B2GP-PLYP-D3(BJ)//ωB97X-D3(BJ) run on gas-phase EI fragmentation MoHF5 + e⁻ → [MoF5]⁺ + H + 2e⁻ (remark: not checked against measurements) finished: thermochemical onset at 0 K = 11.06 eV
DFT-r2SCAN run on a-InGaZnO4 at a low density of 4.75 g/cm³, Ga atom (bonded to 4 O; 3.93 Å from the defect) at interstitial H (charge +1; as a hydroxyl; nearest metals Zn at 2.4 Å, In at 2.5 Å, Zn at 2.8 Å, Zn at 2.9 Å and Ga at 3.2 Å) (remark: not checked against measurements; a learned potential made the glass; includes a lasting rearrangement of the glass; without the cell's charged background, about 0.2 eV higher per unit of positive charge; with the core hole its sign may differ) finished: initial-state ΔBE(Ga 1s) vs. the Ga mean in the defect-free film = 0.09 eV, initial-state Ga 1s core-level binding energy shift relative to the same atom in the defect-free structure = -0.13 eV
LAK on r2SCAN geometries run on amorphous Ga2O3, Ga atom (neighbours O at 1.83, 1.86, 1.87 and 1.87 Å; nearest metal Ga at 2.78 Å; 4.01 Å from the defect) at an O vacancy (charge +1; the missing O was bonded to 3 Ga; nearest metals Ga at 1.7 Å, Ga at 2.0 Å, Ga at 2.3 Å, Ga at 3.1 Å and Ga at 3.6 Å) (remark: a learned potential made the glass; this form is never the stable one in HSE06) finished: site-projected s spin magnetisation (PAW sphere) = 0.005 electrons, p-orbital spin population in the atom's PAW sphere = 0.004 electrons, d-projected spin population within the atomic PAW sphere = 0.000 electrons
transition-state theory on r2SCAN+rVV10 run on Co(0001) (clean surface), reaction Ru(tmm)(CO)3 → Ru(tmm)(CO)2* + CO* (Ru(tmm)(CO)3 = tricarbonyl(trimethylenemethane)ruthenium) at a full inhibitor layer of (dimethylamino)trimethylsilane (bound by SiMe3(NMe2) → SiC5H14N* + ½ H2; 2.0 per nm²), 1.47 nm² cell, gas at 10 Pa (remark: not checked against measurements; from a constrained structure, not a true saddle; the inhibitors move aside, over an unknown barrier; the top may be a constrained point on the way into the layer; with estimated vibrations) finished: log10 of the net rate per site in s⁻¹ at 150 °C, ignoring competing reactions = 1.4, log10 of the net rate per site in s⁻¹ at 250 °C, ignoring competing reactions = 0.7, log10 of the net rate per site in s⁻¹ at 350 °C, ignoring competing reactions = 0.0